* Sc6Ru3Pt2 in Immm: PET-OMat-S (machine-learned potential) (remark: without LO-TO splitting) highest zone-center phonon frequency 283 cm-1